Simulation summary

Compound, System, Functional, Remark, Electron affinity (EA) [eV]
ZrS2, free-standing 2D crystal, rSCAN, -, 5.30
Ag2BrI, sheet, r²SCAN, doubtful, 4.21
PbFI, "free-standing 2D crystal, uniaxial ΔL/L_0 = -1% along the in-plane direction orthogonal to a shortest lattice vector", LDA, -, 4.50
Sn3TeSeS4, sheet, PBEsol, doubtful, 5.06
Sn2SSe, free-standing 2D crystal, PBEsol, -, 3.38
Sn4Se3Te, "free-standing 2D crystal, biaxially strained in plane by +2.25%", HSE12s, -, 3.34
CuCl2, "free-standing 2D crystal, uniaxial strain of +2.4% in the sheet plane, transverse to the shortest primitive vector, no Poisson relaxation", r2SCAN+D4, -, 6.29
InSbSiTe4, "sheet, on the lattice of InSbGeTe4", PBEsol, doubtful, 4.37
SnS2, "free-standing 2D crystal, biaxially strained in plane by +3%", PBEsol+D3(BJ), -, 5.35
SnSiS2Se2, free-standing 2D crystal, LDA, -, 5.62
NiCl2, free-standing 2D crystal, PBEsol, -, 5.36
Ge2SSe, free-standing 2D crystal, PBEsol, -, 3.39
HfSn2S6, free-standing 2D crystal, LDA, -, 5.92
AlSe, free-standing 2D crystal, LDA, -, 4.08
Sn2SeTe, "free-standing 2D crystal, biaxially strained in plane by -2.4%", PBEsol, -, 3.59
SnGeS3, "free-standing 2D crystal, biaxially strained in plane by +1%", PBEsol, -, 3.83
ZnBr2, sheet, r²SCAN, -, 3.32
Cu2BrI, sheet, MS2, doubtful, 3.26
NpSeO5, free-standing 2D crystal, r²SCAN, -, 5.86
CdSnSeTe, "free-standing 2D crystal, biaxially strained in plane by +2%", LDA, doubtful, 4.67
Pb2SSe, "sheet, -0.8% biaxial strain in its plane", HSEsol, doubtful, 2.78
BiSbTe3, free-standing 2D crystal, HSE06@PBE, -, 4.06
InGa2TeSe2, "free-standing 2D crystal, uniaxial strain of +3% in the sheet plane, transverse to the shortest primitive vector, no Poisson relaxation", PBEsol, doubtful, 4.18
As4S3Te3, "free-standing 2D crystal, biaxially strained in plane by -3%", LDA, doubtful, 4.83